compound	symmetry	case	method	result
Cu₄In₃GaO₈	P3̄m1	-	PET-MAD-S 1.6 (machine-learned potential)	isotropic shear modulus μ (Hill approximation) 39.81 GPa; Young's modulus (Voigt–Reuss–Hill average) 109.4 GPa; C11 184.6 GPa; C12 90.42 GPa; C13 112.7 GPa; C33 376.9 GPa
CdSnZn₂Te₄	I4̄	under uniaxial strain of -1.5% in the [001] direction	r²SCAN+D3(BJ)-ATM	strain energy per atom 0.349 meV per atom; axial stress under uniaxial loading (tensile positive) -0.217 GPa